Computed values

At the PBEsol ΔSCF on r²SCAN+rVV10 geometries level, an F atom (in F4Mo; bonded to Mo, and to Al of the surface; F-Mo 2.17 Å, F-surface Al 1.79 Å; one of 2 alike) of reacted MoF6 (split into F4Mo (on Al and N) and 2 × F (on Al)) on clean AlN(101̄0) (adsorbate coverage of 1.08 per nm²) (remark: its lab check passed, but had no case like this; other products may be lower; less sure, as electrons probably drifted into a level that the hole pulls down) shows a F 1s BE (vs. E_vac of the adsorbate-free surface, one-point calibration to experiment) of 690.66 eV.
According to r²SCAN with HSE06 band edges, interstitial C in Ga3AlP4 (P-43m) (an ordered alloy) (remark: a lower state may be missing) has a minimum stable charge q_min of -1 e.